Computed values

Sr2AlH7 (C2/c, No. 15)
functional: HSE06
calculated minimum vertical gap between the valence and conduction bands: 4.37 eV
calculated electronic band gap Eg with SOC included: 4.09 eV

Mg2CrRh9 (P4/mmm, No. 123)
functional: r²SCAN
zz component of the Mg electric-field-gradient tensor in its principal axis system: 0.13 ×10²¹ V/m²
ηQ(Mg): 0.00
Mg quadrupolar coupling constant CQ (absolute value): 0.615 MHz
highest pure quadrupole resonance frequency of magnesium: 0.185 MHz
zz component of the Cr electric-field-gradient tensor in its principal axis system: -0.75 ×10²¹ V/m²
ηQ(Cr): 0.00

Ho2CuGe4O12 (P-1, No. 2)
functional: r²SCAN
Pugh's ratio B/G: 2.28
longitudinal speed of sound: 5.28 km s⁻¹
transverse elastic wave velocity vt: 2.77 km s⁻¹
mean acoustic wave velocity: 3.10 km s⁻¹
Debye characteristic temperature: 392 K
minimum lattice thermal conductivity: 1.1 W/(m K)

Ag4Au5 (I4/mmm, No. 139)
functional: r²SCAN
DOS at the Fermi level (SOC included): 0.27 per eV per atom

4H-ZnSe (P63mc)
functional: r²SCAN
hull distance: 0.0 meV/atom
cohesive energy per atom: 2.85 eV per atom
density: 5.27 g/cm3
observed: ZnSe (F-43m): density = 5.27 g/cm³ (Irtran 4); ZnSe (zincblende, F-43m): cohesive energy = 2.7 eV per atom

CoPdSe4 (P21/c, No. 14)
functional: r²SCAN
volume: 18.8 Å^3/atom

CaYIr (C2/m)
functional: r²SCAN
reflectivity at 450 nm: 48 %
reflectivity at 550 nm: 46 %
reflectivity at 633 nm: 51 %
reflectivity at 650 nm: 51 %

YAgGa2Al (I-4m2, No. 119)
functional: r²SCAN
number of electrons in occupied 4d states per Y atom: 2.1
occupied Y 4d band centre relative to EF: -2.40 eV
number of electrons in occupied 4d states per Ag atom: 9.7
occupied Ag 4d band centre relative to EF: -5.79 eV
number of electrons in occupied 4s states per Ga atom: 1.0
occupied Ga 4s band centre relative to EF: -7.52 eV